DFT (r2SCAN) predicts that a neutral Sb vacancy (site 2 of 2) in Ga3PSb2 (space group R3) (24-atom cell, from the pure elements) (remark: doubtful) has a formation enthalpy of 2.29 eV. optB88-vdW predicts that a neutral Ta-on-Nb antisite (next to 4 Mo and 4 Nb) in TaNb2Mo3 intermetallic (space group Pmma) (calculated in a cell of 24 atoms) has a DOS within ~0.4 eV of E_F of 0.734 states/eV per atom. DFT (r2SCAN) predicts that AlGa3Ge2O10 (space group Cm) has a ρ of 5.330 g/cm³, a mean NN distance of 1.863 Å, a lattice parameter along the a axis of 9.681 Å, a b of 3.641 Å, a cell parameter along the c axis of 9.570 Å and a lattice angle β of the conventional cell of 90.58 deg. DFT (r2SCAN) gives a film with its surfaces parallel to the (11-20) planes of RuAgCu2 intermetallic (~8 Å thick) (remark: doubtful) a largest local magnetic moment (spin contribution) of 1.042 μ_B. DFT (r2SCAN) gives Zr4AgZn (space group P4/mmm) a lattice parameter along the a axis of 3.278 Å, a cell parameter along the c axis of 11.63 Å, a ρ of 7.152 g/cm³, a mean NN distance of 2.968 Å and a minimum atomic pair distance r_min of 2.907 Å. DFT (PBEsol) predicts that a Hg substitutional on Na in sodium indium germanide NaInGe (space group F-43m) (1 in every 8 substituted) has a DOS within ~0.4 eV of E_F of 0.193 states/eV per atom. r²SCANh gives CuAgHgSiS4 (space group Pc) (remark: doubtful: it includes the strain energy of another functional's geometry) an E_mix (ref. Cu2HgSiS4 and Ag2HgSiS4, both Pmn21) of 3.506 meV per atom. r²SCAN+rVV10 predicts that ordered Sn1.5Ge0.5O3 (space group R3) has a mean atomic volume of 16.0 A^3/atom. hybrid DFT (HSE06) gives a neutral Sr vacancy in potassium strontium bromide KSrBr3 (space group R-3) (calculated in a cell of 30 atoms) a calculated largest energy gap near the Fermi level of 3.152 eV and a calculated HOMO-LUMO energy gap ΔE_HL of 3.152 eV. mTASK gives the strontium calcium iridium oxide SrCa5Ir2O12 (space group P1) (remark: doubtful: the cells may be in different spin or electronic states, so their differences needn't come from the stated change) a calculated band gap of 1.18 eV. DFT (r2SCAN) predicts that a Sc substitutional on Ti in L12 TiPd3 (1 in every 8 substituted) (remark: doubtful: the k-mesh, or the interpolation on it, may be too coarse) has a DOS within ~0.4 eV of E_F of 0.275 states/eV per atom. DFT (PBEsol) predicts that a Mn substitutional on Ni in Zr2NiAl8 intermetallic (space group P4/mmm) (1 in every 4 substituted) has a DOS within ~0.4 eV of E_F of 0.390 states/eV per atom. HSEsol gives Pb5SSe2Te2(010) surface (space group C2/m) (8.8 Å thin film) a VBM depth below vacuum of 5.04 eV. DFT (PBEsol) predicts that AgBi2O3F (space group P2_1/m) has a compression modulus of 55 GPa. r²SCAN+rVV10 predicts that a W substitutional on vanadium in B2 VRu (space group Pm-3m) (1 in every 16 substituted) has a substitution energy of 1.18 eV. HSE06@PBE predicts that low-cristobalite aluminum orthophosphate(110) surface (space group C222_1) (5.1 Å thin film) has a calculated minimum vertical band gap of 7.724 eV. LDA (VWN) predicts that a (100) slab of Ca3Ir4Sn4 intermetallic (space group I-43m) (8.0 Å thin film) has a DOS within ~0.2 eV of E_F of 0.712 states/eV per atom. SG4 predicts that the strontium zirconium tantalum oxide Sr2ZrTaO6 (space group Fm-3m) has a calculated band gap of 0.00 eV. DFT (PBEsol) predicts that Li2GeZrSe4 (space group P2/m) has a compression modulus of 47 GPa. PET-MAD-S 1.6+D3(BJ) (machine-learned potential) predicts that fluorite-type radium difluoride(110) surface (11.2 Å thin film) has a surface energy of 0.56 J m-2. r²SCAN+rVV10 predicts that a F substitutional on O (next to 6 Ba) in barium nickel oxide Ba3NiO5 (space group I4/mcm) (1 in every 20 substituted) has a DOS within ~0.4 eV of E_F of 0.364 states/eV per atom, a spin polarisation near the Fermi level of -59.59 %, a total magnetic moment per cell of 14.99 μ_B and a largest local magnetic moment (spin contribution) of 1.961 μ_B. HSE06+D3(BJ) predicts that SnZnTe2 (space group P63mc) has a calculated band gap of 0.58 eV. HSEsol gives AuAg5Zn6 intermetallic (space group Cmmm) a DOS within ~0.4 eV of E_F of 0.211 states/eV per atom. hybrid DFT (HSE06) predicts that Be2SnSiAs4 (space group I-4) has a ΔE_f of -0.28 eV per atom. DFT (PBEsol) gives orthorhombic Pd2Sn a DOS within ~0.4 eV of E_F of 0.352 states/eV per atom. DFT (r2SCAN) predicts that In8Bi4Se3S (space group C222) has a mean atomic volume of 27.6 A^3/atom. DFT (PBEsol) gives GaAl7P3As5 (space group Pm) a lattice parameter along the a axis of 9.683 Å, a b of 3.956 Å and a cell parameter along the c axis of 9.689 Å. DFT (r2SCAN) predicts that a (0001) slab of Mg4PdAu2 intermetallic (space group R-3m) (7.3 Å thin film) has a surface energy of 0.86 J m-2. hybrid DFT (HSE06) gives Ba5Sr2 intermetallic (space group R-3m) a calculated band gap of 0.00 eV. hybrid DFT (HSE06) gives BaSnSO2 (space group P4/mmm) (remark: doubtful: it includes the strain energy of another functional's geometry) an E_mix (ref. BaSnO3 and BaSnS3, both Pm-3m) of 197.6 meV per atom. OFR2 predicts that the (010) surface of Ga4BNP4 (space group Cm) (7.2 Å film) has a VBM depth below vacuum of 5.11 eV. DFT (r2SCAN) gives SrPbSe2 (space group P4/mmm) an electron band mass of 0.17 m_0.